First-principles data

Calculations on a freestanding [111]-oriented nanowire, 0.47 nm in diameter, of W [#229] (longitudinal transport at 300 K, 3 atoms per period) with RPBE on rescaled r2SCAN geometries (remark: not checked against measurements; functionals differ widely on its moments; a lower magnetic state may have been missed) yield a ballistic conductance of 6.96 G₀, a Sharvin conductance per unit area of 3.04 ×10¹⁵ S/m², a ratio of ballistic conductance per cross-sectional area to that of the bulk of 3.53 and a fraction of bulk conductivity at the same constant scattering time of 2.22.